Computed values

| crystal | symmetry | functional | shear modulus G [GPa] | E [GPa] |
|---|---|---|---|---|
| Ag$_{5}$V$_{2}$O$_{8}$ | P-4, no. 81 | r²SCAN | 12 | 33 |
| Co2NiPt3 | C2/m | r²SCAN | 101 | 262 |
| α-lead orthovanadate | C2, no. 5 | r²SCAN | 22 | 56 |
| Co$_{2}$Ni$_{7}$Si$_{3}$ | P4/mmm, no. 123 | r²SCAN | 123 | 313 |
| KLa$_{12}$BiSn$_{2}$O$_{24}$ | R3, no. 146 | r²SCAN | 35 | 94 |
| K2WO(O2)F4 | Cmc21 | r²SCAN+rVV10 | 8 | 22 |
| Sn5O8 | P21/c | r²SCAN+rVV10 | 50 | 119 |
| RbLiSn2 | C2/c | r²SCAN+rVV10 | 7 | 18 |
| Ti$_{2}$AgCd | P4mm, no. 99 | r²SCAN | 42 | 112 |
| RhPdP | Pnma, no. 62 | r²SCAN | 61 | 164 |
| RbPb2Br5 | I4/mcm | r²SCAN+rVV10 | 12 | 31 |
| copper(III) oxide | Fdd2, no. 43 | r²SCAN | 56 | 144 |
| SrBeS$_{2}$ | I-42d, no. 122 | r²SCAN | 27 | 70 |
| Ti$_{4}$ON$_{3}$ | R-3m, no. 166 | r²SCAN | 162 | 405 |
| Bi$_{5}$Ga$_{2}$O$_{12}$ | C2/m, no. 12 | r²SCAN | 39 | 105 |
| Cs$_{2}$CuNbOTe$_{3}$ | P2$_{1}$/c, no. 14 | r²SCAN | 6 | 16 |
| La$_{2}$MgO$_{2}$Se$_{2}$ | P4$_{2}$/nmc, no. 137 | r²SCAN+rVV10 | 39 | 100 |
| SrYSb | P4/nmm | r²SCAN+rVV10 | 27 | 67 |
| Zr$_{3}$Sb | P4$_{2}$/n, no. 86 | r²SCAN | 48 | 126 |
| skippenite (Bi$_{2}$TeSe$_{2}$) | R-3m, no. 166 | r²SCAN | 14 | 34 |
| Gd3YO6 | R-3 | r²SCAN | 59 | 155 |
| L21 NdAg₂In | - | r²SCAN | 25 | 68 |
| GeSi$_{7}$C$_{8}$ | F-43m, no. 216 | r²SCAN | 197 | 456 |
| Mg2Zr2C | P-3m1 | r²SCAN | 44 | 110 |